Simulation summary

## rhombohedral ordered In0.25Ga0.75P0.75As0.25 (space group R3m, rhombohedral), -1.5% biaxial strain in the (0001) plane, other dimensions held
HSE06 results
calculated band gap: 1.3 eV

## orthorhombic Sr2AgAuPd2Si4 (space group C222, orthorhombic)
SevenNet-l3i5 (machine-learned potential) results
remark: without LO-TO splitting
highest optical phonon frequency at Γ: 353 1/cm

## orthorhombic Mg3Au2Cu (space group Cmmm, orthorhombic)
HSE06 results
remark: without LO-TO splitting
highest optical phonon frequency at Γ: 273 1/cm

## cubic Ba2TiPdO6 (space group Fm-3m, cubic)
PBEsol results
remark: doubtful
electron effective mass m*: 0.36 m0

## WTi3N4 (space group Cmm2), on the lattice of WMo3N4
PBEsol results
D(E) averaged from about 0.2 eV below to about 0.2 eV above E_F: 0.595 states/eV per atom

## CoIrGe2 (space group Pmc21), on the lattice of RuIrGe2
HSE06 results
calculated band gap: 0.0 eV

## TiCu2Al (space group Fm-3m), +1.6% biaxial strain in the (001) plane, other dimensions held
HSE06 results
remark: without LO-TO splitting
highest optical phonon frequency at Γ: 280 1/cm

## cubic Nb6PdRh (space group Pm-3, cubic)
LDA (VWN) results
D(E) averaged from about 0.4 eV below to about 0.4 eV above E_F: 1.016 states/eV per atom